Relaxed structures from a DFT study of these cases:
- C on Ga's site with added H near the interface of Si3N4 on the polar faces of GaN
- C on Ga's site near the interface of Si3N4 on the polar faces of GaN

They can include metastable forms and reference structures, such as a clean host or a free molecule. Learned potentials proposed many of the starting structures, and made any amorphous part.

A periodic cell (Ga75H22N146Si50, net moment 1 μB), relaxed in r2SCAN:
293
Lattice="11.4786 0 0 -0.4415 11.4701 0 -0.2932 -0.2245 23.9293" pbc="T T T"
H 7.245 10.35 0.005
N 10.168 1.234 0.429
N 0.041 6.631 0.534
N 9.189 4.404 0.675
N 1.689 0.435 0.832
N 6.996 1.971 0.785
N 3.84 2.717 0.831
N 0.765 3.568 0.829
N 6.138 4.979 0.753
N 2.168 8.859 0.817
N 10.543 9.637 0.771
N 4.306 11.098 0.772
N 3.059 5.777 0.857
N 8.316 7.35 0.909
N 5.27 8.081 0.877
N 7.424 10.42 0.995
Ga 8.743 2.499 1.24
Ga 0.405 1.681 1.349
Ga 10.147 7.839 1.335
Ga 9.243 10.981 1.302
Ga 6.53 0.283 1.438
Ga 3.373 0.907 1.447
Ga 5.694 3.172 1.398
Ga 10.954 4.877 1.411
Ga 7.853 5.557 1.448
Ga 4.759 6.255 1.386
Ga 1.788 7.032 1.356
Ga 0.843 10.186 1.375
Ga 2.583 4.086 1.456
Ga 7.02 8.624 1.505
Ga 3.915 9.347 1.465
N 0.36 1.744 3.328
N 8.799 2.507 3.259
N 10.973 4.835 3.333
N 1.704 7.094 3.349
N 10.117 7.847 3.3
N 9.228 10.942 3.284
N 6.535 0.201 3.392
N 3.474 0.952 3.398
N 5.656 3.26 3.361
N 2.574 4.006 3.401
N 7.88 5.549 3.37
N 4.828 6.315 3.366
N 7.037 8.623 3.424
N 3.919 9.37 3.392
N 0.82 10.126 3.353
Ga 5.279 8.097 3.918
Ga 1.681 0.455 3.982
Ga 10.095 1.242 3.982
Ga 7.02 2 3.951
Ga 3.903 2.737 4.022
Ga 0.804 3.511 3.992
Ga 9.219 4.266 3.975
Ga 6.112 5.024 4.006
Ga 3.03 5.804 3.97
Ga -0.044 6.601 4.008
Ga 8.368 7.329 3.991
Ga 2.124 8.87 4.009
Ga 10.533 9.648 3.965
Ga 7.467 10.442 3.981
Ga 4.346 11.167 4.042
H 4.123 7.779 5.63
N 10.088 1.219 5.948
N 7.015 1.981 5.925
N 0.807 3.508 5.95
N 9.221 4.273 5.929
N 8.319 7.337 5.94
N 5.075 8.052 5.93
N 10.518 9.643 5.929
N 7.431 10.403 5.941
N 1.684 0.458 5.958
N 3.901 2.754 5.975
N 6.135 5.003 5.954
N 3.033 5.809 5.951
N -0.064 6.584 5.958
N 2.138 8.884 5.972
N 4.341 11.197 5.991
Ga 6.561 0.219 6.606
Ga 3.428 0.993 6.628
Ga 0.372 1.73 6.626
Ga 8.767 2.492 6.587
Ga 5.679 3.215 6.598
Ga 2.563 4.018 6.604
Ga 10.981 4.787 6.593
Ga 7.895 5.537 6.569
Ga 1.705 7.087 6.607
Ga 10.104 7.874 6.598
Ga 7.068 8.641 6.59
Ga 0.79 10.157 6.623
Ga 9.213 10.914 6.607
Ga 4.8 6.155 6.673
Ga 3.829 9.504 6.687
N 8.755 2.496 8.54
N 5.663 3.233 8.549
N 10.991 4.79 8.545
N 7.875 5.56 8.504
N 1.714 7.091 8.544
N 10.097 7.902 8.546
N 6.97 8.618 8.5
N 6.54 0.194 8.565
N 3.438 0.97 8.583
N 0.382 1.726 8.6
N 2.572 4.019 8.563
N 4.787 6.275 8.578
N 3.883 9.37 8.584
N 0.809 10.15 8.595
N 9.201 10.904 8.566
Ga 9.207 4.296 9.135
Ga -0.063 6.6 9.144
Ga 8.329 7.345 9.126
Ga 10.081 1.224 9.2
Ga 6.994 1.978 9.199
Ga 3.892 2.752 9.23
Ga 6.139 5.001 9.187
Ga 2.995 5.794 9.22
Ga 5.218 8.079 9.155
Ga 2.113 8.86 9.246
Ga 7.434 10.4 9.195
Ga 4.315 11.162 9.208
Ga 1.699 0.444 9.296
Ga 0.826 3.51 9.251
Ga 10.536 9.678 9.29
N 8.338 7.376 11.036
N 10.059 1.239 11.14
N 9.196 4.34 11.057
N 6.141 4.981 11.126
N -0.063 6.634 11.062
N 5.241 8.046 11.082
N 4.273 11.097 11.133
N 6.992 1.958 11.165
N 3.894 2.757 11.183
N 0.825 3.525 11.247
N 3 5.8 11.157
N 2.143 8.832 11.193
N 7.425 10.39 11.158
N 1.717 0.429 11.281
N 10.552 9.742 11.321
Ga 6.477 0.154 11.727
Ga 8.773 2.563 11.705
Ga 10.959 4.866 11.66
Ga 7.871 5.622 11.726
Ga 4.793 6.248 11.715
Ga 10.089 7.899 11.735
Ga 6.995 8.586 11.712
Ga 5.667 3.213 11.791
Ga 1.67 7.05 11.828
Ga 3.928 9.283 11.767
Ga 3.487 0.968 11.882
Ga 0.344 1.71 11.862
Ga 2.598 4.05 11.935
Ga 9.126 10.996 11.877
Ga 0.923 10.104 12.024
H 0.194 1.528 13.4
H 3.79 1.132 13.465
N 6.101 -0.017 13.555
N 8.942 2.949 13.557
N 10.792 5.197 13.592
N 8.081 5.774 13.64
N 5.011 6.098 13.608
N 9.996 7.816 13.632
N 6.983 8.277 13.598
N 1.401 7.121 13.748
N 2.952 4.27 13.806
N 4.06 8.675 13.752
N 9.021 -0.008 13.944
N 5.579 3.131 13.872
H -0.015 4.533 14.009
N 1.573 9.809 13.968
H 6.551 3.376 14.097
Si 9.149 4.569 14.089
H 4.264 9.612 14.136
Si 8.402 7.417 14.154
Si 5.496 7.604 14.202
Si -0.219 6.833 14.269
Si 4.557 4.643 14.361
H 0.446 2.656 14.452
Si 2.384 8.329 14.49
H 9.322 10.963 14.488
Si 5.584 1.318 14.574
Si 6.957 11.17 14.627
Si 8.829 1.71 14.717
N 0.551 3.393 15.155
N 7.247 1.369 15.282
Si 2.175 3.896 15.272
Si 0.897 10.592 15.257
N 1.52 0.8 15.505
N 10.671 10.636 15.679
N 9.203 4.323 15.755
N 4.651 0.443 15.908
N 10.094 1.83 15.913
N 3.369 2.728 15.851
N 5.696 7.639 15.912
N 8.471 7.855 15.859
N 6.588 10.164 15.931
N -0.386 6.784 16.018
N 4.713 4.824 16.09
Si 10.613 3.453 16.177
N 2.805 8.033 16.177
Si -0.104 0.798 16.28
Si 3.019 1.166 16.282
H 9.047 5.113 16.367
N 1.955 5.247 16.4
Si 7.04 8.58 16.445
Si 9.808 7.58 16.9
Si 4.377 7.918 16.907
N 1.292 10.024 16.9
Si 5.27 10.854 16.922
Si 4.541 3.332 16.982
H 6.422 2.048 17.058
Si 3.451 5.385 17.204
Si 0.503 5.745 17.154
Si -0.361 10.192 17.3
N 4.251 9.567 17.537
N 11.076 4.202 17.615
Si 2.513 9.16 17.606
N 5.698 2.349 17.718
H 6.814 6.038 17.836
N 2.59 1.342 17.929
N 10.307 8.909 17.942
N -0.143 0.31 18.003
N 9.4 6.428 18.089
N 4.068 6.688 18.104
N 6.859 0.11 18.172
N 3.499 3.993 18.198
N 7.091 8.757 18.156
H 2.042 0.603 18.341
H 8.749 2.131 18.639
N 0.61 6.74 18.589
Si 7.93 5.983 18.794
Si 2.671 2.723 18.933
Si 7.376 10.351 18.88
Si 5.92 1.265 19.148
N 9.644 2.197 19.119
Si 10.065 3.878 19.052
N 8.358 4.417 19.332
N 2.111 8.842 19.339
Si 10.364 0.678 19.417
Si 10.571 6.504 19.373
N 8.982 10.664 19.504
Si 10.115 9.289 19.646
Si 6.506 8.116 19.721
Si 4.281 6.267 19.826
N 4.98 -0.073 19.949
Si 1.61 7.26 19.942
N 1.297 3.02 19.959
N 3.811 2.295 20.12
N 10.931 4.97 20.076
N 5.433 4.893 20.164
N 7.503 6.852 20.248
N 2.57 5.851 20.272
N 9.904 7.764 20.318
N 4.899 7.914 20.275
N 6.642 9.746 20.316
N 6.402 2.464 20.366
Si 7.119 4.027 20.431
N 2.146 0.311 20.507
Si 1.128 4.646 20.609
N -0.025 9.882 20.6
Si 1.721 10.057 20.585
Si 3.778 0.735 20.791
Si 4.898 3.36 20.75
Si 4.785 9.729 20.802
Si 1.133 1.591 21.049
N 10.993 0.93 21.128
H -0.384 10.697 21.114
Si 8.699 7.366 21.468
H 0.171 8.228 21.519
N 0.712 7.363 21.559
N 3.142 9.871 21.677
Si 7.266 10.089 21.913
N 8.367 0.282 22.137
N 7.37 4.294 22.167
N 0.78 4.825 22.318
N 8.209 8.741 22.318
N 4.52 3.634 22.408
N 9.552 6.022 22.359
N 5.535 10.143 22.403
H 7.565 0.825 22.479
N 4.082 0.938 22.467
Si 9.809 1.254 22.491
N 1.679 2.297 22.532
N 10.126 3.031 22.51
H 5.504 6.116 22.556
Si -0.156 6.234 22.643
Si 8.976 4.391 22.828
Si 5.795 4.717 22.932
Si 3.43 2.404 23.039
Si 0.384 3.348 23.036
Si 4.055 10.827 22.952
H 1.926 8.63 23.723
H 10.182 9.397 23.678
H 7.979 7.265 23.825
H 5.007 7.91 23.785

A periodic cell (Ga75H22N146Si50, charge -1), relaxed in r2SCAN:
293
Lattice="11.4786 0 0 -0.4415 11.4701 0 -0.2932 -0.2245 23.9293" pbc="T T T"
H 7.232 10.35 0.01
N 10.159 1.233 0.44
N 0.033 6.628 0.535
N 9.183 4.404 0.686
N 1.688 0.439 0.815
N 6.99 1.965 0.796
N 3.844 2.708 0.834
N 0.758 3.566 0.83
N 6.136 4.976 0.759
N 3.059 5.772 0.836
N 2.166 8.858 0.807
N 10.532 9.634 0.769
N 4.303 11.093 0.775
N 8.313 7.348 0.917
N 5.269 8.078 0.868
N 7.416 10.416 0.999
Ga 8.733 2.5 1.262
Ga 9.232 10.974 1.319
Ga 0.405 1.678 1.359
Ga 5.692 3.173 1.42
Ga 10.951 4.876 1.427
Ga 4.752 6.261 1.401
Ga 1.789 7.028 1.352
Ga 10.141 7.84 1.356
Ga 0.837 10.189 1.363
Ga 6.524 0.277 1.463
Ga 3.37 0.897 1.46
Ga 2.585 4.082 1.451
Ga 7.844 5.559 1.471
Ga 7.009 8.618 1.528
Ga 3.918 9.335 1.477
N 0.351 1.741 3.329
N 8.792 2.509 3.273
N 10.968 4.837 3.342
N 1.697 7.088 3.322
N 10.118 7.845 3.31
N 0.802 10.135 3.325
N 9.219 10.943 3.291
N 6.525 0.197 3.408
N 3.474 0.936 3.404
N 5.652 3.265 3.374
N 2.566 3.98 3.378
N 7.87 5.551 3.385
N 4.817 6.316 3.355
N 7.027 8.619 3.424
N 3.911 9.359 3.385
Ga 1.678 0.449 3.988
Ga 10.089 1.24 3.993
Ga 7.005 1.998 3.975
Ga 3.898 2.725 4.031
Ga 0.803 3.509 3.997
Ga 9.21 4.274 3.993
Ga 6.089 5.042 4.045
Ga 3.023 5.789 3.956
Ga -0.03 6.607 4.037
Ga 8.36 7.339 4.016
Ga 5.251 8.086 4.023
Ga 2.112 8.87 3.991
Ga 10.531 9.65 3.972
Ga 7.455 10.428 4.004
Ga 4.336 11.135 4.078
N 6.999 1.99 5.94
N 9.213 4.284 5.941
N 3.005 5.716 5.874
N 5.322 8.119 5.918
N 2.072 8.934 5.901
N 10.513 9.657 5.931
N 1.678 0.474 5.958
N 10.088 1.232 5.955
N 3.905 2.714 5.978
N 0.794 3.504 5.95
N 6.088 5.06 5.98
N -0.019 6.595 5.977
N 8.374 7.344 5.955
N 7.462 10.432 5.953
N 4.332 11.114 6.016
Ga 6.539 0.198 6.597
Ga 3.453 0.936 6.62
Ga 0.372 1.738 6.624
Ga 8.757 2.5 6.586
Ga 5.664 3.265 6.593
Ga 2.573 3.998 6.582
Ga 10.991 4.811 6.589
Ga 7.865 5.563 6.563
Ga 4.699 6.386 6.629
Ga 1.839 7.117 6.626
Ga 10.135 7.872 6.598
Ga 7.036 8.632 6.56
Ga 3.872 9.247 6.64
Ga 0.795 10.166 6.603
Ga 9.212 10.92 6.607
H 3.474 7.577 7.242
N 8.76 2.497 8.542
N 10.988 4.787 8.547
N 7.888 5.564 8.506
N 6.992 8.628 8.514
N 6.552 0.2 8.564
N 3.442 0.979 8.583
N 0.389 1.73 8.602
N 5.67 3.231 8.551
N 2.577 4.026 8.553
N 4.821 6.259 8.602
N 1.667 7.079 8.591
N 10.099 7.909 8.554
N 3.902 9.404 8.605
N 0.817 10.153 8.589
N 9.214 10.913 8.572
Ga 9.207 4.3 9.126
Ga 8.326 7.358 9.117
Ga 5.222 8.082 9.138
Ga 10.087 1.23 9.194
Ga 6.995 1.977 9.185
Ga 3.895 2.761 9.211
Ga 0.836 3.521 9.236
Ga 6.144 5.006 9.169
Ga 3.014 5.815 9.197
Ga -0.079 6.598 9.154
Ga 2.139 8.855 9.219
Ga 7.44 10.394 9.18
Ga 4.321 11.165 9.187
Ga 1.71 0.444 9.281
Ga 10.548 9.679 9.274
N 8.342 7.378 11.039
N 10.065 1.245 11.139
N 9.199 4.339 11.057
N 6.152 4.979 11.128
N -0.074 6.634 11.079
N 5.247 8.051 11.086
N 4.277 11.11 11.131
N 6.996 1.958 11.162
N 3.897 2.764 11.177
N 0.828 3.53 11.242
N 3.003 5.804 11.154
N 2.142 8.838 11.189
N 7.431 10.393 11.156
N 1.723 0.435 11.28
N 10.555 9.745 11.32
Ga 6.481 0.154 11.716
Ga 8.773 2.565 11.698
Ga 10.959 4.866 11.657
Ga 7.875 5.623 11.719
Ga 4.8 6.251 11.698
Ga 10.086 7.902 11.735
Ga 6.996 8.588 11.704
Ga 3.93 9.288 11.74
Ga 5.673 3.218 11.777
Ga 1.671 7.053 11.811
Ga 3.498 0.976 11.865
Ga 0.351 1.717 11.853
Ga 2.603 4.059 11.921
Ga 9.128 10.999 11.857
Ga 0.928 10.107 12.007
H 0.201 1.531 13.393
N 6.1 -0.029 13.547
H 3.834 1.149 13.463
N 8.943 2.948 13.555
N 10.791 5.197 13.595
N 8.083 5.775 13.64
N 5.009 6.098 13.603
N 9.995 7.822 13.637
N 6.982 8.28 13.598
N 1.4 7.123 13.744
N 4.056 8.675 13.748
N 2.948 4.266 13.802
N 9.019 -0.009 13.938
N 5.576 3.131 13.867
H -0.015 4.534 14.01
N 1.569 9.812 13.966
H 6.547 3.374 14.096
Si 9.148 4.57 14.085
H 4.263 9.614 14.123
Si 8.399 7.418 14.151
Si 5.492 7.606 14.192
Si -0.22 6.835 14.264
H 0.44 2.654 14.45
Si 4.555 4.643 14.351
Si 2.384 8.331 14.48
H 9.318 10.962 14.481
Si 5.566 1.31 14.55
Si 6.953 11.168 14.62
Si 8.821 1.708 14.711
N 0.548 3.388 15.157
N 7.237 1.366 15.271
Si 2.172 3.895 15.266
Si 0.891 10.589 15.256
N 1.513 0.797 15.507
N 10.666 10.634 15.683
N 3.361 2.725 15.85
N 9.198 4.321 15.754
N 4.644 0.439 15.904
N 10.086 1.827 15.913
N 5.691 7.639 15.907
N 8.467 7.853 15.861
N 6.587 10.165 15.93
N -0.389 6.783 16.018
N 4.706 4.821 16.086
Si 10.608 3.45 16.174
N 2.801 8.033 16.174
Si -0.111 0.796 16.281
Si 3.014 1.163 16.281
H 9.047 5.114 16.363
N 1.95 5.244 16.398
Si 7.035 8.579 16.441
Si 9.804 7.578 16.899
Si 4.373 7.917 16.901
N 1.288 10.023 16.902
Si 5.266 10.853 16.916
H 6.412 2.041 17.05
Si 4.535 3.329 16.976
Si 3.447 5.382 17.2
Si 0.499 5.744 17.152
Si -0.365 10.191 17.303
N 4.247 9.565 17.535
N 11.071 4.199 17.613
Si 2.51 9.157 17.603
N 5.692 2.346 17.713
H 6.811 6.035 17.835
N 2.588 1.34 17.929
N 10.303 8.907 17.944
N -0.148 0.309 18.006
N 9.396 6.427 18.09
N 4.064 6.686 18.101
N 6.855 0.11 18.171
N 3.495 3.99 18.196
N 7.086 8.757 18.154
H 2.042 0.6 18.344
H 8.745 2.127 18.644
N 0.605 6.737 18.589
Si 7.926 5.981 18.794
Si 2.669 2.721 18.934
Si 7.371 10.35 18.88
Si 5.914 1.265 19.146
N 9.64 2.195 19.122
Si 10.06 3.876 19.051
N 8.353 4.415 19.333
N 2.106 8.839 19.338
Si 10.361 0.676 19.424
Si 10.567 6.502 19.373
N 8.978 10.662 19.506
Si 10.11 9.287 19.648
Si 6.502 8.116 19.72
Si 4.277 6.265 19.824
N 4.975 -0.074 19.945
Si 1.605 7.257 19.944
N 1.294 3.017 19.961
N 3.81 2.292 20.118
N 10.926 4.967 20.074
N 5.429 4.891 20.161
N 7.498 6.85 20.246
N 2.566 5.849 20.272
N 9.9 7.761 20.318
N 4.894 7.913 20.273
N 6.639 9.745 20.316
N 6.399 2.464 20.363
Si 7.116 4.026 20.436
N 2.141 0.31 20.508
Si 1.122 4.642 20.613
N -0.028 9.881 20.6
Si 1.718 10.055 20.585
Si 3.775 0.732 20.793
Si 4.895 3.359 20.752
Si 4.78 9.73 20.803
N 10.988 0.928 21.137
Si 1.129 1.59 21.056
H -0.387 10.696 21.115
Si 8.695 7.362 21.47
H 0.166 8.224 21.522
N 0.705 7.359 21.561
N 3.138 9.87 21.675
Si 7.261 10.087 21.916
N 8.362 0.279 22.145
N 7.365 4.29 22.171
N 0.771 4.822 22.318
N 8.207 8.74 22.312
N 4.518 3.629 22.409
N 9.545 6.017 22.358
N 5.529 10.142 22.4
H 7.565 0.813 22.514
N 4.08 0.934 22.465
Si 9.802 1.253 22.508
N 1.677 2.298 22.533
N 10.119 3.028 22.515
H 5.501 6.108 22.556
Si -0.164 6.231 22.653
Si 8.968 4.388 22.842
Si 5.79 4.712 22.945
Si 3.432 2.398 23.047
Si 0.379 3.346 23.042
Si 4.053 10.825 22.961
H 1.933 8.63 23.715
H 10.149 9.386 23.679
H 7.976 7.256 23.835
H 5.009 7.907 23.778

A periodic cell (Ga75H22N146Si50, charge -1), relaxed in r2SCAN:
293
Lattice="11.4786 0 0 -0.4415 11.4701 0 -0.2932 -0.2245 23.9293" pbc="T T T"
N 10.165 1.234 0.438
N 0.019 6.636 0.544
N 9.191 4.4 0.66
N 6.124 4.991 0.744
N 1.689 0.431 0.847
N 6.983 1.989 0.799
N 3.841 2.719 0.844
N 0.757 3.564 0.834
N 3.025 5.775 0.801
N 2.171 8.861 0.848
N 10.538 9.635 0.8
N 4.304 11.092 0.791
N 8.298 7.365 0.897
N 5.255 8.088 0.857
N 7.423 10.453 0.984
Ga 8.732 2.506 1.257
Ga 9.24 10.982 1.33
Ga 0.406 1.68 1.365
Ga 5.695 3.202 1.442
Ga 10.947 4.877 1.42
Ga 7.851 5.564 1.427
Ga 4.719 6.269 1.375
Ga 1.775 7.03 1.369
Ga 10.112 7.843 1.383
Ga 0.843 10.181 1.405
Ga 6.524 0.3 1.468
Ga 3.375 0.905 1.47
Ga 2.58 4.096 1.462
Ga 6.996 8.651 1.497
Ga 3.927 9.334 1.525
N 0.361 1.742 3.341
N 8.804 2.492 3.271
N 10.982 4.829 3.339
N 7.931 5.495 3.307
N 4.725 6.306 3.308
N 10.058 7.84 3.335
N 9.236 10.951 3.302
N 6.526 0.236 3.412
N 3.48 0.954 3.416
N 5.662 3.314 3.392
N 2.565 3.998 3.403
N 1.665 7.095 3.351
N 7.014 8.714 3.378
N 3.933 9.347 3.438
N 0.814 10.121 3.375
Ga 1.686 0.45 3.992
Ga 10.098 1.239 3.997
Ga 7.003 2.035 3.969
Ga 3.919 2.754 4.03
Ga 0.807 3.51 3.998
Ga 9.223 4.26 3.966
Ga 2.999 5.81 3.973
Ga -0.084 6.614 4.017
Ga 2.139 8.859 4.024
Ga 10.519 9.63 3.98
Ga 7.458 10.461 3.99
Ga 6.126 5.16 4.051
Ga 8.211 7.31 4.052
Ga 5.319 8.007 4.082
Ga 4.348 11.146 4.062
H 6.575 6.817 4.697
N 7.008 1.983 5.944
N 9.211 4.282 5.93
N 3.026 5.811 5.947
N 10.532 9.66 5.945
N 1.684 0.464 5.968
N 10.092 1.23 5.964
N 3.893 2.743 5.986
N 0.808 3.516 5.959
N 6.1 4.987 6.02
N -0.057 6.586 5.971
N 8.39 7.365 6.018
N 5.194 8.132 6.042
N 2.12 8.883 5.979
N 7.452 10.415 5.955
N 4.337 11.173 6.011
Ga 6.56 0.205 6.596
Ga 3.441 0.973 6.622
Ga 0.378 1.738 6.624
Ga 8.759 2.503 6.584
Ga 5.665 3.226 6.61
Ga 2.579 4.033 6.597
Ga 10.974 4.797 6.586
Ga 7.872 5.568 6.561
Ga 4.796 6.308 6.599
Ga 1.719 7.089 6.591
Ga 10.125 7.89 6.617
Ga 7.001 8.618 6.578
Ga 3.879 9.388 6.625
Ga 0.805 10.159 6.62
Ga 9.21 10.913 6.607
N 8.758 2.501 8.545
N 10.991 4.795 8.547
N 7.881 5.568 8.512
N 1.719 7.093 8.541
N 6.997 8.632 8.533
N 6.547 0.195 8.568
N 3.441 0.972 8.585
N 0.388 1.732 8.604
N 5.662 3.227 8.57
N 2.576 4.024 8.564
N 4.786 6.292 8.559
N 10.121 7.913 8.575
N 3.882 9.369 8.573
N 0.816 10.157 8.601
N 9.213 10.913 8.576
Ga 9.203 4.305 9.128
Ga -0.05 6.604 9.143
Ga 8.338 7.358 9.116
Ga 5.231 8.089 9.136
Ga 10.085 1.231 9.194
Ga 6.994 1.977 9.193
Ga 3.892 2.753 9.223
Ga 0.832 3.52 9.239
Ga 6.127 5.017 9.151
Ga 3.015 5.805 9.199
Ga 2.129 8.864 9.226
Ga 7.443 10.398 9.188
Ga 4.316 11.149 9.18
Ga 1.707 0.448 9.287
Ga 10.547 9.687 9.288
N 8.346 7.378 11.04
N 10.064 1.244 11.14
N 9.199 4.34 11.057
N 6.142 4.986 11.111
N -0.057 6.635 11.066
N 5.245 8.05 11.081
N 4.276 11.099 11.121
N 6.995 1.959 11.167
N 3.893 2.759 11.182
N 0.827 3.529 11.244
N 3.004 5.803 11.15
N 2.142 8.834 11.188
N 7.431 10.395 11.162
N 1.721 0.432 11.279
N 10.555 9.747 11.328
Ga 6.478 0.154 11.717
Ga 8.774 2.565 11.699
Ga 10.96 4.868 11.653
Ga 7.871 5.624 11.713
Ga 4.798 6.253 11.702
Ga 10.092 7.899 11.731
Ga 6.998 8.587 11.701
Ga 3.931 9.284 11.747
Ga 5.669 3.22 11.772
Ga 1.676 7.051 11.819
Ga 3.494 0.969 11.869
Ga 0.35 1.714 11.855
Ga 2.602 4.055 11.924
Ga 9.127 11.001 11.866
Ga 0.928 10.106 12.013
H 0.203 1.523 13.393
N 6.099 -0.021 13.548
H 3.8 1.13 13.458
N 8.944 2.947 13.554
N 10.792 5.197 13.589
N 8.081 5.773 13.634
N 5.01 6.097 13.602
N 9.997 7.817 13.632
N 6.982 8.278 13.595
N 1.402 7.121 13.745
N 4.057 8.674 13.747
N 2.949 4.269 13.801
N 9.021 -0.011 13.938
N 5.576 3.13 13.866
H -0.016 4.532 14.003
N 1.569 9.809 13.965
H 6.547 3.374 14.091
Si 9.148 4.569 14.082
Si 8.4 7.415 14.148
H 4.262 9.612 14.126
Si 5.494 7.604 14.194
Si -0.219 6.832 14.265
H 0.443 2.651 14.448
Si 4.555 4.642 14.354
Si 2.384 8.329 14.484
H 9.319 10.96 14.484
Si 5.579 1.314 14.563
Si 6.954 11.166 14.62
Si 8.827 1.707 14.711
N 0.548 3.389 15.151
N 7.244 1.366 15.274
Si 2.172 3.895 15.266
Si 0.892 10.587 15.256
N 1.514 0.795 15.505
N 9.201 4.322 15.75
N 10.667 10.633 15.68
N 3.361 2.724 15.847
N 4.647 0.441 15.903
N 10.09 1.827 15.911
N 5.692 7.638 15.907
N 8.468 7.852 15.857
N 6.586 10.164 15.928
N -0.388 6.781 16.015
N 4.706 4.819 16.087
Si 10.61 3.45 16.171
N 2.801 8.03 16.173
Si -0.109 0.794 16.282
Si 3.014 1.163 16.28
H 9.048 5.112 16.362
N 1.951 5.244 16.396
Si 7.036 8.578 16.442
Si 9.804 7.576 16.898
Si 4.373 7.915 16.902
N 1.288 10.019 16.9
Si 5.267 10.852 16.919
Si 4.533 3.327 16.978
H 6.415 2.044 17.058
Si 3.445 5.38 17.202
Si 0.499 5.742 17.153
Si -0.365 10.189 17.302
N 4.246 9.564 17.532
N 11.073 4.197 17.611
Si 2.509 9.155 17.606
N 5.689 2.345 17.714
H 6.813 6.034 17.83
N 2.586 1.339 17.927
N 10.302 8.905 17.94
N -0.147 0.306 18.004
N 9.398 6.423 18.085
N 4.063 6.684 18.101
N 6.85 0.108 18.172
N 3.491 3.987 18.195
N 7.085 8.756 18.153
H 2.047 0.596 18.345
N 0.607 6.736 18.587
H 8.74 2.123 18.659
Si 7.926 5.978 18.79
Si 2.67 2.716 18.937
Si 7.369 10.349 18.882
Si 10.06 3.873 19.049
N 9.643 2.192 19.12
Si 5.905 1.262 19.15
N 8.353 4.41 19.325
N 2.108 8.837 19.339
Si 10.363 0.673 19.425
Si 10.568 6.498 19.371
N 8.978 10.66 19.501
Si 10.109 9.284 19.645
Si 6.502 8.112 19.721
Si 4.277 6.261 19.826
Si 1.604 7.255 19.947
N 4.973 -0.08 19.95
N 1.298 3.014 19.966
N 3.819 2.281 20.112
N 10.928 4.963 20.069
N 5.427 4.884 20.153
N 7.499 6.846 20.242
N 2.565 5.847 20.272
N 9.9 7.757 20.312
N 4.894 7.909 20.273
N 6.637 9.742 20.317
N 6.401 2.458 20.362
Si 7.116 4.022 20.432
N 2.142 0.308 20.51
Si 1.121 4.64 20.617
N -0.029 9.878 20.595
Si 1.718 10.052 20.588
Si 3.776 0.725 20.803
Si 4.895 3.353 20.751
Si 4.778 9.727 20.809
N 10.991 0.919 21.135
Si 1.13 1.586 21.06
H -0.388 10.693 21.11
Si 8.698 7.357 21.467
H 0.163 8.221 21.521
N 0.703 7.357 21.561
N 3.137 9.868 21.68
Si 7.261 10.081 21.917
N 8.364 0.276 22.139
N 7.366 4.289 22.162
N 0.766 4.82 22.32
N 9.548 6.013 22.349
N 8.213 8.737 22.305
N 4.514 3.627 22.404
N 5.528 10.139 22.402
H 7.563 0.818 22.486
N 4.079 0.93 22.476
Si 9.804 1.249 22.508
N 1.678 2.293 22.538
N 10.126 3.021 22.501
H 5.498 6.105 22.532
Si -0.165 6.231 22.661
Si 8.974 4.382 22.826
Si 5.786 4.714 22.936
Si 0.38 3.343 23.045
Si 4.053 10.82 22.975
Si 3.433 2.399 23.057
H 10.177 9.387 23.708
H 7.975 7.29 23.816
H 4.974 7.933 23.768
H 1.945 8.641 23.756
H 6.964 10.225 23.921
